First-principles data

| crystal | case | method | remark | reaction enthalpy at 298 K [eV] |
|---|---|---|---|---|
| the reaction Rh(CH2CHCHCH2)Cp(g) + 5/6 chd(g) → Rh(s) + 3/2 C6H6(g) + CpH(g) + 4/3 H2(g) | chd: 1,3-cyclohexadiene | ωB97M(2) with measured sublimation enthalpies | the same calculation in ωB97M-V missed its lab check | -0.58 |
| reaction Ir(acac)3(g) + 15/2 H2(g) → Ir(s) + 6 CO(g) + 9 CH4(g) | acac: acetylacetonate | ωB97M(2) with measured sublimation enthalpies | the same calculation in ωB97M-V missed its lab check | -2.47 |